α'-strontium orthosilicate (001) surface / DFT-r2SCAN / specific surface energy: 0.8 J m⁻²
Cu2 Pd1 Ti2 (P4/nmm, no. 129) / a learned potential, Reuss's bound at 300 K, on a structure that the potential relaxed and DFT didn't / Reuss-averaged bulk modulus B<sub>R</sub> at 300 K (ML potential): 144.3 GPa
Er2Cu(SO4)2(TeO3)2 (P-1) / r2SCAN+U (remark: 4f levels left out) / calculated band gap: 2.7 eV
ordered HgTe<sub>0.2</sub>S<sub>0.8</sub> (P3m1, no. 156) / r2SCAN+rVV10 / ρ: 7.66 g/cm3 / ΔE vs. competing phases: 63 meV atom⁻¹ / cohesive energy per atom: 2.02 eV per atom / Fermi-level density of states: 0.05 per eV per atom
O5 Ti2 V1 (Cmcm, no. 63) / r2SCAN+U / volume: 12 A^3/atom
B1 Hf4 N3 (Pm-3m, no. 221) / a learned potential, at 300 K with vibrations, on a structure that the potential relaxed and DFT didn't / volume at 300 K from a machine-learned potential including vibrational effects: 12.18 A^3/atom
Cd1 Cu1 P1 (F-43m, no. 216) / the relaxation of a second structure type (r2SCAN) / DFT-calculated bandgap E<sub>g</sub> of the ZrBeSi-type polymorph: 0.00 eV
Mn3Fe26 (R3m) / PBEsol+DMFT at 600 K with a fixed double counting / magnetic-ion character at the poorer band edge in DMFT, set to 0 if gapless or if a wide band determines the gap: 0.00 % / mean long-time local moment on manganese in dynamical mean-field theory: 1.11 Bohr magnetons
thortveitite-type Sc2Ge2O7 (C2/m) / DFT-HSE06 / calculated band gap: 6.3 eV
BYF (BaY<sub>2</sub>F<sub>8</sub>) (I222, no. 23) / DFT-r2SCAN / compression modulus: 97 GPa
Ba3SrI8 (Pm) / DFT-HSE06 / calculated band gap: 4.3 eV
C6 Cr22 W1 (Fm-3m, no. 225) / DFT-r2SCAN / ρ: 7.54 g/cm3 / ΔE vs. competing phases: 137 meV atom⁻¹ / cohesive energy per atom: 4.37 eV per atom / Fermi-level density of states: 0.59 per eV per atom